First-principles data

Task: estimate the DFT-PBE result for a Sn-on-Al substitution (site 1 of 4) in Al5Ta3 (space group Pmmm) (10% Sn-doped).
Answer: electronic density of states near the Fermi level (within about 0.4 eV) 0.529 states/eV per atom

Q: What does DFT-PBEsol give for an Al-on-Si substitution (site 4 of 5) in GeSi7Ti4 (space group C2) (4.76% Al-doped)?
A: The electronic density of states near the Fermi level (within about 0.4 eV) is 0.377 states/eV per atom.

Task: estimate the vdW-DF-C09 result for a neutral Li vacancy in LiPd (space group P-6m2) (36-atom cell).
Answer: electronic density of states near the Fermi level (within about 0.4 eV) 0.308 states/eV per atom

Q: What does DFT-PBEsol give for a Fe-on-Mo substitution in MoSi4W (space group C2/m) (16.7% Fe-doped)?
A: The electronic density of states near the Fermi level (within about 0.4 eV) is 0.153 states/eV per atom, the spin polarization around the Fermi energy is 3.12 %, the net magnetic moment of the simulation cell (spin only) is 1.469 μB and the maximum atom-resolved spin moment is 1.262 μB.

Q: What does DFT-PBEsol give for a Ba-on-La substitution in anti-ThCr2Si2-type BiLa2O2 (on 1 of 10 sublattice sites) (remark: doubtful)?
A: The electronic density of states near the Fermi level (within about 0.4 eV) is 0.172 states/eV per atom.

Task: estimate the DFT-PBEsol result for PdAsBr (space group P212121).
Answer: electronic density of states near the Fermi level (within about 0.4 eV) 0.422 states/eV per atom

Task: estimate the MS2 result for Ga5N2Sb3 (space group C2).
Answer: electronic density of states near the Fermi level (within about 0.4 eV) 0.037 states/eV per atom

Task: estimate the DFT-r2SCAN result for a Zn-on-Ag substitution in AgNaSc2Se2Te2 (space group P4/mmm) (on 1 of 4 sublattice sites).
Answer: electronic density of states near the Fermi level (within about 0.4 eV) 0.224 states/eV per atom